Simulation summary

## (31-1) monoclinic C4TaZr3 surface (C2/m)
the study of adsorption in HSE06+D4 (starting from r²SCAN's structures) results
adsorption energy ΔE_H calculated with HSE06+D4: -0.43 eV

## (210) orthorhombic GePtZr surface (Pnma)
the study of adsorption in HSE06+D4 (starting from r²SCAN's structures) results
adsorption energy ΔE_H calculated with HSE06+D4: -0.50 eV
energy of adsorption of OH from the D4-corrected HSE06 hybrid functional: -1.28 eV
difference in adsorption energies (H minus OH) at the HSE06-D4 level: 0.78 eV

## (101) orthorhombic Li2Mg3N10W5 surface (Cmcm)
the study of adsorption in HSE06+D4 (starting from r²SCAN's structures) results
adsorption energy ΔE_H calculated with HSE06+D4: -1.17 eV
adsorption energy ΔE_Cl calculated with HSE06+D4: -2.94 eV
hydrogen adsorption energy minus chlorine adsorption energy using HSE06 with the D4 dispersion correction: 1.77 eV

## (0001) trigonal Al6C6Ca2Sr surface (P-3m1)
the study of adsorption in HSE06+D4 (starting from r²SCAN's structures) results
adsorption energy ΔE_H calculated with HSE06+D4: -1.17 eV

## (110) tetragonal BNi surface (I41/amd)
the study of adsorption in HSE06+D4 (starting from r²SCAN's structures) results
adsorption energy ΔE_H calculated with HSE06+D4: -0.50 eV
energy of adsorption of CO from the D4-corrected HSE06 hybrid functional: -1.39 eV
difference in adsorption energies (H minus CO) at the HSE06-D4 level: 0.90 eV

## (001) tetragonal Al2Ru2Ta surface (I4/mmm)
the study of adsorption in HSE06+D4 (starting from r²SCAN's structures) results
adsorption energy ΔE_H calculated with HSE06+D4: -0.69 eV
energy of adsorption of CO from the D4-corrected HSE06 hybrid functional: -1.79 eV
difference in adsorption energies (H minus CO) at the HSE06-D4 level: 1.10 eV

## (001) tetragonal N5Nb4 surface (I4/m)
the study of adsorption in HSE06+D4 (starting from r²SCAN's structures) results
adsorption energy ΔE_H calculated with HSE06+D4: -0.16 eV

## (10-10) trigonal Au4IrPd11Sb6Sn10 surface (P-3m1)
the study of adsorption in HSE06+D4 (starting from r²SCAN's structures) results
adsorption energy ΔE_H calculated with HSE06+D4: -0.38 eV

## LiSr2Zn2GaN4 (C2/m), (401) surface
the study of adsorption in HSE06+D4 (starting from r²SCAN's structures) results
remark: at this coverage
adsorption energy ΔE_H calculated with HSE06+D4: -0.26 eV

## (101) monoclinic ordered Mg0.8Cd0.2O surface (C2/m)
the study of adsorption in HSE06+D4 (starting from r²SCAN's structures) results
adsorption energy ΔE_H calculated with HSE06+D4: 0.59 eV

## (100) monoclinic Al20Mo9Zn7 surface (C2/m)
the study of adsorption in HSE06+D4 (starting from r²SCAN's structures) results
adsorption energy ΔE_H calculated with HSE06+D4: -0.70 eV
adsorption energy ΔE_N calculated with HSE06+D4: -1.07 eV
hydrogen adsorption energy minus nitrogen adsorption energy using HSE06 with the D4 dispersion correction: 0.37 eV

## (110) tetragonal ordered Hf0.5Zr0.5C surface (P4/mmm)
the study of adsorption in HSE06+D4 (starting from r²SCAN's structures) results
adsorption energy ΔE_H calculated with HSE06+D4: -0.74 eV
adsorption energy ΔE_N calculated with HSE06+D4: -0.13 eV
hydrogen adsorption energy minus nitrogen adsorption energy using HSE06 with the D4 dispersion correction: -0.61 eV

## (001) monoclinic Al2GeLi2Te6 surface (C2), slab: large
the study of adsorption in HSE06+D4 (starting from r²SCAN+rVV10's structures) results
adsorption energy ΔE_H calculated with HSE06+D4: -0.22 eV

## (001) orthorhombic C3ScTa2 surface (Immm)
the study of adsorption in HSE06+D4 (starting from r²SCAN's structures) results
adsorption energy ΔE_H calculated with HSE06+D4: -0.40 eV

## (001) tetragonal Hf4N5Sc surface (I4/m)
the study of adsorption in HSE06+D4 (starting from r²SCAN's structures) results
adsorption energy ΔE_H calculated with HSE06+D4: -0.64 eV
adsorption energy ΔE_N calculated with HSE06+D4: 0.50 eV
hydrogen adsorption energy minus nitrogen adsorption energy using HSE06 with the D4 dispersion correction: -1.14 eV

## (10-14) rhombohedral ordered Zr0.5Ti0.5C surface (R-3m)
the study of adsorption in HSE06+D4 (starting from r²SCAN's structures) results
adsorption energy ΔE_H calculated with HSE06+D4: -0.87 eV
adsorption energy ΔE_N calculated with HSE06+D4: -0.52 eV
hydrogen adsorption energy minus nitrogen adsorption energy using HSE06 with the D4 dispersion correction: -0.35 eV

## chalcopyrite CuGaS2 (I-42d), (110) surface, slab: large
the study of adsorption in HSE06+D4 (starting from r²SCAN's structures) results
adsorption energy ΔE_H calculated with HSE06+D4: 0.74 eV

## ThP (Fm-3m), (100) surface
the study of adsorption in HSE06+D4 (starting from r²SCAN's structures) results
adsorption energy ΔE_H calculated with HSE06+D4: 0.24 eV
energy of adsorption of CO from the D4-corrected HSE06 hybrid functional: -0.60 eV
difference in adsorption energies (H minus CO) at the HSE06-D4 level: 0.84 eV

## (0001) hexagonal Cu5S3 surface (P63/mmc)
the study of adsorption in HSE06+D4 (starting from r²SCAN's structures) results
adsorption energy ΔE_H calculated with HSE06+D4: -0.30 eV

## (100) orthorhombic LiP3Si2 surface (Cmc21), slab: large
the study of adsorption in HSE06+D4 (starting from r²SCAN's structures) results
remark: at this coverage
adsorption energy ΔE_H calculated with HSE06+D4: 0.27 eV

## (001) tetragonal As4Hf3Si4Ta surface (P4mm)
the study of adsorption in HSE06+D4 (starting from r²SCAN's structures) results
adsorption energy ΔE_H calculated with HSE06+D4: -0.53 eV
energy of adsorption of OH from the D4-corrected HSE06 hybrid functional: 0.05 eV
difference in adsorption energies (H minus OH) at the HSE06-D4 level: -0.59 eV

## (001) beta′-MoO3 surface (P21/c)
the study of adsorption in HSE06+D4 (starting from r²SCAN's structures) results
adsorption energy ΔE_H calculated with HSE06+D4: -0.79 eV

## (210) orthorhombic AsMgNi surface (Pnma)
the study of adsorption in HSE06+D4 (starting from r²SCAN+rVV10's structures) results
adsorption energy ΔE_H calculated with HSE06+D4: -0.31 eV

## (0001) rhombohedral Cu4S3 surface (R-3m)
the study of adsorption in HSE06+D4 (starting from r²SCAN's structures) results
adsorption energy ΔE_H calculated with HSE06+D4: -0.33 eV

## (101) monoclinic GaLiMg2N4Sr2 surface (P21/m), slab: large
the study of adsorption in HSE06+D4 (starting from r²SCAN's structures) results
remark: at this coverage
adsorption energy ΔE_H calculated with HSE06+D4: -0.90 eV

## Hf2TaMoC4 (R-3m), (01-114) surface
the study of adsorption in HSE06+D4 (starting from r²SCAN's structures) results
adsorption energy ΔE_H calculated with HSE06+D4: -1.19 eV

## Pd4Sn (I4/m), (121) surface
the study of adsorption in HSE06+D4 (starting from r²SCAN's structures) results
adsorption energy ΔE_H calculated with HSE06+D4: -0.78 eV
adsorption energy ΔE_S calculated with HSE06+D4: -1.42 eV
hydrogen adsorption energy minus sulfur adsorption energy using HSE06 with the D4 dispersion correction: 0.64 eV

## (103) tetragonal CuGaNi2Zn2 surface (P4/mmm)
the study of adsorption in HSE06+D4 (starting from r²SCAN's structures) results
adsorption energy ΔE_H calculated with HSE06+D4: -0.54 eV
energy of adsorption of CH3 from the D4-corrected HSE06 hybrid functional: 0.69 eV
difference in adsorption energies (H minus CH3) at the HSE06-D4 level: -1.23 eV

## Co2Sn3Te3 (R-3), (10-11) surface
the study of adsorption in HSE06+D4 (starting from r²SCAN+rVV10's structures) results
adsorption energy ΔE_H calculated with HSE06+D4: -0.23 eV

## Sc3Pt7Si4 (C2/m), (112) surface
the study of adsorption in HSE06+D4 (starting from r²SCAN's structures) results
adsorption energy ΔE_H calculated with HSE06+D4: -0.59 eV
adsorption energy ΔE_S calculated with HSE06+D4: -1.93 eV
hydrogen adsorption energy minus sulfur adsorption energy using HSE06 with the D4 dispersion correction: 1.34 eV

## (01-11) trigonal Al2Si2Y surface (P-3m1)
the study of adsorption in HSE06+D4 (starting from r²SCAN's structures) results
adsorption energy ΔE_H calculated with HSE06+D4: -0.56 eV

## (01-111) rhombohedral Cu4Ga2Ni2Zn5 surface (R-3m)
the study of adsorption in HSE06+D4 (starting from r²SCAN's structures) results
adsorption energy ΔE_H calculated with HSE06+D4: -0.60 eV
energy of adsorption of CO from the D4-corrected HSE06 hybrid functional: -1.67 eV
difference in adsorption energies (H minus CO) at the HSE06-D4 level: 1.06 eV